DFT results

Ti2MoSb(110) surface (P4/mmm), 12.0 Å film / r2SCAN meta-GGA / near-Fermi-level density of states (DOS, window half-width ≈ 0.2 eV): 0.817 states/eV per atom
YB (Cmcm), (100) surface, 5.3 Å film / HISS / near-Fermi-level density of states (DOS, window half-width ≈ 0.2 eV): 0.394 states/eV per atom
TiPdAu(100) surface (I4mm), 8.3 Å film / r2SCAN+SOC / near-Fermi-level density of states (DOS, window half-width ≈ 0.2 eV): 0.955 states/eV per atom
SrMgZnGe2(100) surface (I-4m2), 6.6 Å film / AM05 (remark: doubtful) / near-Fermi-level density of states (DOS, window half-width ≈ 0.2 eV): 0.435 states/eV per atom
La5AgZn4, (110) film, about 8 Å thick, with Au for the outermost Ag / r2SCAN meta-GGA / near-Fermi-level density of states (DOS, window half-width ≈ 0.2 eV): 0.852 states/eV per atom
Fe5Co (P-3m1) / vdW-DF2 / near-Fermi-level density of states (DOS, window half-width ≈ 0.2 eV): 0.954 states/eV per atom / spin polarization P close to the Fermi level: 34.66 % / largest on-site spin moment: 2.353 μB
WP4(001) surface (C2/c), 10.9 Å film / rMS-RPBEl / near-Fermi-level density of states (DOS, window half-width ≈ 0.2 eV): 0.328 states/eV per atom
Hf4GePN2 (P-6m2) / HSE06 hybrid DFT / near-Fermi-level density of states (DOS, window half-width ≈ 0.2 eV): 0.219 states/eV per atom